{"compound": "Ni5Al3", "space_group": "Cmmm, no. 65", "system": "rearranged configuration of N initially on the Al site, relaxed from the 4j Al site, with a shorter than b", "method": "DFT-PBEsol", "remark": "not checked against measurements; a host atom left its site as it relaxed", "formation energy above that of the most favorable N site, at the Ni-rich extreme where the formation energy of a native defect falls to zero [eV]": 0.83, "formation energy above that of the most favorable N site, at the Al-rich extreme where the formation energy of a native defect falls to zero [eV]": 1.40, "formation energy above that of the most favorable N site, for chemical potentials at the middle of their allowed range [eV]": 1.12}